Simulation summary

According to PBEsol ΔSCF on r2SCAN+rVV10 geometries, a surface Ti atom (bonded to 5 O, and to Cl of the adsorbate; 1.0 Å below the adsorbate-free surface's top heavy atom) beside reacted SiMe3Cl (split into C3H9Si (on O) and Cl (on Ti)) on bare r-TiO2(110) (rutile phase) (coverage 0.87 per nm²) (remark: its lab check passed, but had no case like this; other products may be lower; less sure, as electrons probably drifted into a level that the hole pulls down; less sure for a transition metal in a compound) has a Ti 2p3/2 CLS relative to the substrate component of 0.19 eV.